Relaxed structures from a DFT study of a Ge dangling bond (backed by two Ge and one O) near the interface of HfO2 on Ge(001)

They can include metastable forms and reference structures, such as a clean host or a free molecule. Learned potentials proposed many of the starting structures, and made any amorphous part.

A reaction's end (Ge88H4Hf37O86), relaxed in r2SCAN:
215
Lattice="11.3521 0 0 0 11.3521 0 -0.0988 -0.4446 27.7928" pbc="T T T"
Ge 2.955 0.318 0.434
Ge 0.411 2.504 0.479
Ge 8.253 5.586 0.536
Ge 5.896 7.971 0.499
Ge 8.746 0.039 0.599
Ge 5.202 3.322 0.665
Ge 3.343 5.048 0.681
H 1.968 10.795 1.449
Ge 9.953 7.122 1.623
Ge 7.122 9.814 1.694
Ge 10.128 1.377 2.028
Ge 4.345 1.484 2.005
Ge 1.501 4.119 1.967
Ge 7.03 4.147 2.043
Ge 4.259 6.912 1.977
Ge 1.019 9.521 1.984
Ge 11.286 5.616 3.154
Ge 8.52 8.404 3.213
Ge 5.708 11.194 3.216
Ge 8.549 2.737 3.346
Ge 2.785 8.385 3.29
Ge 2.788 2.685 3.469
Ge 5.685 5.594 3.48
Ge -0.006 11.188 3.484
Ge 7.111 1.256 4.697
Ge 9.946 4.216 4.72
Ge 1.373 6.937 4.688
Ge 4.237 9.832 4.689
Ge 4.242 4.133 4.816
Ge 7.123 7.062 4.769
Ge 9.847 9.783 4.78
Ge 1.415 1.262 4.873
Ge 5.697 2.687 6.143
Ge 11.326 8.364 6.13
Ge -0.022 2.757 6.179
Ge 2.79 5.559 6.158
Ge 8.524 5.617 6.167
Ge 5.658 8.44 6.159
Ge 2.87 11.212 6.217
Ge 8.47 11.225 6.184
Ge 7.096 4.148 7.547
Ge 4.296 1.302 7.612
Ge 9.896 1.315 7.578
Ge 1.412 4.161 7.609
Ge 4.21 6.997 7.554
Ge 9.938 6.995 7.621
Ge 1.394 9.775 7.562
Ge 7.07 9.834 7.616
Ge 5.636 5.558 8.947
Ge -0.023 -0.136 8.96
Ge 5.686 -0.113 9.046
Ge 2.856 2.739 9
Ge 8.508 2.762 8.999
Ge -0.003 5.572 9.027
Ge 2.788 8.376 9.006
Ge 8.525 8.442 9.025
Ge 1.402 1.29 10.341
Ge 7.064 6.983 10.34
Ge 7.113 1.337 10.425
Ge 9.96 4.142 10.438
Ge 4.216 9.802 10.387
Ge 4.241 4.183 10.451
Ge 1.361 7.003 10.482
Ge 9.949 9.854 10.494
Ge 2.794 -0.111 11.76
Ge 0.029 2.656 11.821
Ge 5.684 2.737 11.833
Ge 8.527 5.639 11.756
Ge 5.621 8.354 11.762
Ge 8.577 0.003 11.886
Ge 2.74 5.547 11.881
Ge -0.004 8.435 11.98
Ge 7.045 9.885 13.066
Ge 4.157 1.341 13.17
Ge 7.282 4.066 13.151
Ge 4.185 6.953 13.242
Ge 1.32 4.12 13.308
Ge 1.474 9.904 13.346
Ge 10.04 1.325 13.425
Ge 9.889 6.972 13.359
Ge 5.887 5.616 14.305
Ge 5.504 -0.201 14.436
Ge 8.179 8.338 14.54
Ge 9.122 3.269 14.625
Ge 10.815 5.073 14.552
Ge 3.179 8.716 14.632
Ge 2.62 2.528 14.679
O 6.748 7.203 14.701
Ge 0.261 0.067 14.907
O 4.38 9.98 15.237
O 1.475 1.329 15.526
H 6.318 0.458 15.566
O 5.828 5.181 16.021
H 11.263 5.33 15.979
O 3.527 2.845 16.119
O 2.567 8.456 16.232
O 7.973 8.798 16.247
O 8.721 2.991 16.338
O 10.867 10.79 16.339
O 2.981 5.633 16.356
O 8.442 5.918 16.666
Hf 6.549 7.102 16.854
O -0.012 7.91 17.017
O 4.926 8.046 17.202
O 4.295 0.529 17.325
Hf 1.808 6.902 17.43
O 8.051 0.492 17.479
O 5.761 3.014 17.5
Hf 7.474 4.167 17.469
Hf 3.961 4.399 17.543
O 2.052 10.644 17.538
Hf 3.989 9.796 17.563
Hf 2.397 1.308 17.712
Hf 6.174 1.087 17.949
O 0.233 5.645 17.921
Hf 0.22 9.711 18.041
O 2.175 3.331 18.102
Hf 8.144 9.816 18.144
Hf 9.801 6.717 18.186
O 6.077 10.266 18.183
O 5.809 5.609 18.364
Hf 9.704 1.557 18.49
O 7.577 7.7 18.518
O 0.471 1.21 18.568
O 9.828 8.621 18.828
O 9.829 10.903 18.84
O 2.78 5.675 18.892
O 1.844 8.33 18.898
O 8.013 2.708 18.981
O 10.436 3.479 18.964
O 8.295 5.249 18.965
Hf 0.881 4.272 19.289
O 3.929 9.889 19.578
O 2.858 1.126 19.749
O 5.728 0.965 19.851
O 4.225 3.76 19.86
Hf 6.755 6.435 19.927
O 0.56 10.221 20.062
O 7.725 10.176 20.119
O 10.209 6.146 20.172
Hf 9.044 4.026 20.462
O 5.933 8.159 20.5
O 10.058 1.385 20.596
Hf 5.725 10.239 20.577
Hf 0.968 0.867 20.654
O 1.239 2.885 20.826
Hf 3.385 5.437 20.848
Hf 2.396 9.106 20.754
Hf 4.409 2.086 20.887
Hf 9.556 10.41 20.949
O 1.228 5.456 21.012
O 7.83 5.442 21.333
O 3.328 7.362 21.329
O 5.349 5.785 21.474
O 10.44 3.937 21.909
Hf 10.964 6.759 21.93
O 9.525 8.59 21.895
O 4.155 9.554 22.043
O 2.001 10.854 21.989
O 8.046 3.023 22.054
O 0.883 8.333 22.139
O 5.414 0.333 22.212
O 8.349 0.155 22.333
O 10.886 -0.116 22.36
Hf 5.152 7.768 22.394
O 3.206 1.76 22.479
O 5.33 3.157 22.483
O 3.032 4.407 22.54
Hf 1.005 3.909 22.625
Hf 9.662 1.859 22.725
O 6.731 9.235 22.699
Hf 6.759 4.506 22.763
Hf 3.638 -0.113 23.293
O 0.343 2.071 23.383
O 9.527 6.456 23.352
O 6.761 6.711 23.376
Hf 0.589 9.898 23.449
O 0.631 5.74 23.53
Hf 8.367 8.221 23.629
Hf 6.804 -0.151 23.72
Hf 3.861 3.211 23.971
O 4.594 7.492 24.325
O 2.425 9.883 24.312
O 9.558 3.432 24.428
O 10.314 9.084 24.429
O 9.222 1.014 24.582
O 4.998 10.435 24.612
O 6.668 1.664 24.724
O 1.869 3.708 24.668
O 7.384 4.55 24.727
O 4.888 4.736 24.779
O 3.106 1.404 24.923
O 7.947 9.903 24.868
O 0.269 -0.105 25.116
Hf 9.379 5.399 25.064
Hf 1.128 1.749 25.23
Hf 6.088 6.314 25.297
Hf 1.459 5.752 25.442
O 8.125 7.016 25.463
Hf 3.692 8.876 25.533
Hf 8.215 2.489 25.614
Hf 9.685 10.673 25.555
O 2.189 7.543 25.706
O 11.008 5.784 26.172
O 11.17 2.478 26.651
O 5.225 7.806 26.656
O 8.638 4.155 26.943
O 2.59 4.963 26.925
O 8.46 0.661 26.966
H 5.539 2.414 27.053
O 3.437 9.982 27.226
O 1.627 0.963 27.512
O 9.815 9.818 27.493
O 6.724 6.072 27.625
Ge 11.03 8.252 27.652

A reaction's end (Ge88H4Hf37O86), relaxed in HSE06:
215
Lattice="11.3521 0 0 0 11.3521 0 -0.0988 -0.4446 27.7928" pbc="T T T"
Ge 2.952 0.304 0.448
Ge 0.422 2.492 0.496
Ge 8.252 5.59 0.538
Ge 5.898 7.973 0.5
Ge 8.761 0.022 0.596
Ge 5.188 3.328 0.673
Ge 3.331 5.053 0.69
H 1.998 10.797 1.502
Ge 9.955 7.117 1.628
Ge 7.128 9.812 1.698
Ge 10.132 1.368 2.033
Ge 4.345 1.481 2.01
Ge 1.504 4.111 1.982
Ge 7.029 4.146 2.041
Ge 4.264 6.912 1.981
Ge 1.024 9.516 1.99
Ge 11.286 5.612 3.157
Ge 8.522 8.399 3.216
Ge 5.714 11.194 3.216
Ge 8.55 2.733 3.342
Ge 2.79 8.381 3.296
Ge 2.793 2.678 3.477
Ge 5.687 5.59 3.481
Ge 0 11.182 3.49
Ge 7.115 1.255 4.695
Ge 9.945 4.213 4.718
Ge 1.375 6.932 4.688
Ge 4.242 9.831 4.687
Ge 4.245 4.129 4.817
Ge 7.125 7.059 4.77
Ge 9.849 9.779 4.781
Ge 1.417 1.258 4.88
Ge 5.702 2.684 6.142
Ge -0.022 8.361 6.128
Ge -0.023 2.756 6.177
Ge 2.793 5.557 6.156
Ge 8.527 5.614 6.167
Ge 5.659 8.44 6.156
Ge 2.877 11.209 6.219
Ge 8.473 11.226 6.18
Ge 7.098 4.146 7.545
Ge 4.211 6.998 7.55
Ge 4.3 1.302 7.611
Ge 9.897 1.316 7.576
Ge 1.414 4.159 7.604
Ge 9.942 6.994 7.619
Ge 1.398 9.772 7.559
Ge 7.071 9.835 7.61
Ge 5.637 5.559 8.939
Ge -0.02 -0.137 8.954
Ge 5.688 -0.115 9.044
Ge 2.856 2.739 8.994
Ge 8.511 2.763 8.996
Ge 0.003 5.571 9.024
Ge 2.791 8.375 9.005
Ge 8.528 8.446 9.015
Ge 1.404 1.289 10.334
Ge 7.064 6.99 10.325
Ge 7.115 1.336 10.42
Ge 9.966 4.142 10.432
Ge 4.238 4.187 10.441
Ge 4.218 9.803 10.386
Ge 1.366 7.002 10.481
Ge 9.952 9.855 10.486
Ge 8.535 5.653 11.733
Ge 2.795 -0.11 11.757
Ge 0.031 2.653 11.814
Ge 5.678 2.738 11.815
Ge 5.626 8.354 11.756
Ge 8.582 0.006 11.878
Ge 2.746 5.548 11.882
Ge 0 8.439 11.97
Ge 7.28 4.078 13.104
Ge 7.049 9.888 13.056
Ge 4.157 1.349 13.163
Ge 4.195 6.957 13.241
Ge 1.322 4.114 13.3
Ge 9.89 6.982 13.345
Ge 1.472 9.904 13.341
Ge 10.042 1.325 13.419
Ge 5.912 5.626 14.292
Ge 5.503 -0.2 14.421
Ge 10.804 5.068 14.528
Ge 8.188 8.349 14.535
Ge 9.097 3.277 14.58
Ge 3.18 8.716 14.63
Ge 2.613 2.521 14.679
O 6.772 7.206 14.684
Ge 0.261 0.063 14.906
O 4.366 9.995 15.211
O 1.472 1.321 15.511
H 6.321 0.454 15.55
O 5.869 5.184 16
H 11.252 5.317 15.956
O 3.502 2.837 16.126
O 2.584 8.445 16.23
O 7.983 8.806 16.236
O 8.648 3.018 16.27
O 10.885 10.765 16.331
O 2.996 5.625 16.369
O 8.458 5.936 16.667
Hf 6.567 7.109 16.839
O 0.011 7.889 17.006
O 4.959 8.079 17.159
O 4.304 0.537 17.328
Hf 1.813 6.893 17.428
O 8.066 0.495 17.502
O 5.751 3.021 17.505
Hf 7.461 4.176 17.456
Hf 4.006 9.809 17.546
O 2.064 10.643 17.528
Hf 3.951 4.384 17.558
Hf 2.399 1.3 17.714
O 0.238 5.629 17.915
Hf 6.185 1.097 17.959
Hf 0.233 9.692 18.039
O 2.178 3.321 18.115
Hf 9.813 6.701 18.168
Hf 8.153 9.814 18.152
O 6.082 10.286 18.192
O 5.811 5.623 18.345
Hf 9.707 1.545 18.531
O 7.565 7.713 18.514
O 0.469 1.21 18.572
O 9.829 8.611 18.77
O 2.771 5.663 18.9
O 1.836 8.315 18.896
O 9.833 10.889 18.876
O 8.012 2.72 18.965
O 10.431 3.475 18.969
O 8.29 5.259 18.955
Hf 0.88 4.264 19.293
O 3.93 9.872 19.561
O 2.859 1.125 19.752
O 5.721 0.974 19.854
O 4.224 3.766 19.869
Hf 6.75 6.445 19.914
O 0.604 10.223 20.044
O 7.717 10.183 20.124
O 10.21 6.141 20.172
Hf 9.041 4.046 20.455
O 5.939 8.167 20.511
O 10.043 1.385 20.608
Hf 5.714 10.245 20.561
Hf 0.973 0.858 20.651
Hf 2.398 9.107 20.743
O 1.232 2.879 20.83
Hf 4.406 2.093 20.895
Hf 3.381 5.441 20.852
O 1.224 5.448 21.014
Hf 9.523 10.443 20.986
O 7.818 5.453 21.32
O 3.327 7.364 21.338
O 5.346 5.794 21.466
O 10.435 3.932 21.909
Hf 10.963 6.763 21.93
O 9.525 8.611 21.903
O 8.045 3.046 22.047
O 4.16 9.562 22.027
O 2.003 10.851 21.992
O 0.88 8.338 22.129
O 5.41 0.332 22.212
O 10.9 -0.103 22.353
O 8.348 0.178 22.356
Hf 5.151 7.775 22.392
O 3.209 1.76 22.483
O 5.328 3.162 22.49
O 3.028 4.403 22.536
Hf 1.002 3.916 22.622
Hf 9.659 1.89 22.737
O 6.734 9.237 22.718
Hf 6.753 4.521 22.756
Hf 3.634 -0.115 23.29
O 0.336 2.091 23.396
O 9.526 6.469 23.352
O 6.752 6.714 23.37
Hf 0.592 9.901 23.441
O 0.629 5.744 23.527
Hf 8.37 8.229 23.635
Hf 6.786 -0.161 23.729
Hf 3.854 3.22 23.971
O 4.601 7.506 24.328
O 2.428 9.876 24.305
O 9.54 3.444 24.43
O 10.319 9.097 24.428
O 9.261 1.034 24.6
O 4.989 10.445 24.614
O 6.693 1.649 24.743
O 1.868 3.718 24.668
O 7.373 4.57 24.72
O 4.879 4.743 24.779
O 3.099 1.418 24.921
O 7.959 9.919 24.867
O 0.283 -0.105 25.111
Hf 9.361 5.408 25.063
Hf 1.124 1.755 25.231
Hf 6.082 6.318 25.29
Hf 1.45 5.752 25.447
O 8.114 7.028 25.454
Hf 3.683 8.871 25.541
Hf 8.228 2.478 25.628
Hf 9.696 10.681 25.555
O 2.19 7.538 25.708
O 10.994 5.801 26.159
O 11.191 2.474 26.672
O 5.221 7.803 26.664
O 8.629 4.166 26.94
O 2.56 4.97 26.945
O 8.471 0.651 26.975
H 5.514 2.411 27.061
O 3.421 9.974 27.234
O 1.619 0.939 27.543
O 9.823 9.81 27.489
O 6.736 6.089 27.639
Ge 11.039 8.237 27.644
